Crystal; Symmetry; Theory; Result
Mn₈Ru; I4/mmm, No. 139; r2SCAN; "interband ε2 (0.5 eV) 41; interband ε2 (0.75 eV) 33; interband ε2 (1 eV) 43; interband ε2 (1.25 eV) 40; interband ε2 (1.5 eV) 32; interband ε2 (2 eV) 27"
Zr₃Co₂Ge₄; C2/m, No. 12; r2SCAN; "plasma frequency 1.59 eV; rms Fermi velocity 2.61 ×10⁵ m/s; resistivity times mean free path 55.4 ×10⁻¹⁶ Ω m²; lowest plasma frequency 1.47 eV; highest plasma frequency 1.71 eV; resistivity times mean free path along best axis 48.0 ×10⁻¹⁶ Ω m²"
ordered RhIn₀.₇₅Ga₀.₂₅; P4/mmm, No. 123; r2SCAN; "interband ε2 (0.5 eV) 27; interband ε2 (0.75 eV) 35; interband ε2 (1 eV) 23; interband ε2 (1.25 eV) 19; interband ε2 (1.5 eV) 17; interband ε2 (2 eV) 14"
Cs2PdH4; P42/mnm; r2SCAN+rVV10; "gap slope with pressure 39.2 meV/GPa; calculated gap slope with log volume -0.54 eV; calculated least direct gap slope with log volume -0.54 eV; hydrostatic bulk modulus 13.8 GPa"
Mg₃Rh₂Ag; Cmmm, No. 65; r2SCAN; "nearest neighbours (Mg–Rh) 2.66 Å; nearest neighbours (Mg–Ag) 2.73 Å"
ordered Ta₂Ge₀.₅Si₀.₅C; P6̄m2, No. 187; r2SCAN; "states at the Fermi level per eV per atom of its element (Ta 5d) 0.40; states at the Fermi level per eV per atom of its element (Ge 4s) 0.031; states at the Fermi level per eV per atom of its element (Ge 4p) 0.27; states at the Fermi level per eV per atom of its element (Si 3p) 0.20; states at the Fermi level per eV per atom of its element (C 2p) 0.083"
Sc₇C₂Sb₃; Cmmm, No. 65; r2SCAN; magnetic moment 0.00 μB per atom
Li₂ZnMn₃O₈; P2₁3, No. 198; r2SCAN+U; "electrons per atom (filled shells, Zn 3d) 9.9; band centre from the valence band top (filled shells, Zn 3d) -4.39 eV; electrons per atom (filled shells, Mn 3d) 4.8; band centre from the valence band top (filled shells, Mn 3d) -3.77 eV; electrons per atom (filled shells, O 2p) 5.0; band centre from the valence band top (filled shells, O 2p) -2.77 eV"
Ca₂LaCu₂Zn₂Si₄; Immm, No. 71; r2SCAN; "shear modulus 51.9 GPa; Young's modulus 128 GPa; Poisson ratio 0.23; density 4.61 g/cm³; hydrostatic bulk modulus 79.6 GPa; universal anisotropy index 0.14"
Ra₃PaO₆; R3̄, No. 148; r2SCAN; volume 22.0 Å³ per atom
V₅MoAl₂; I4/mmm, No. 139; r2SCAN; "width of hyperbolic range 0.00 eV; mean interband ε2 from 800 to 2500 nm 39"
CaMn(PO₄)₂; C2/m, No. 12; r2SCAN+U; "mean Bader basin volume (Ca) 12.5 Å³; mean Bader basin volume (Mn) 6.5 Å³; mean Bader basin volume (P) 2.8 Å³; mean Bader basin volume (O) 14.2 Å³"